Simulation summary

When an O atom (bonded to 2 In and 2 Zn; 3.62 Å from the defect) at an O vacancy (charge +2; the missing O was bonded to 1 In, 1 Ga and 1 Zn; nearest metals In at 2.3 Å, Zn at 2.4 Å, Ga at 2.8 Å, In at 3.1 Å and Ga at 3.4 Å) in low-density a-InGaZnO4 model with ρ = 5.24 g·cm⁻³ is calculated with LAK on r2SCAN geometries (remark: such values missed their lab check; a learned potential made the glass), the quadrupole coupling C_Q of ¹⁷O is 3.68 MHz.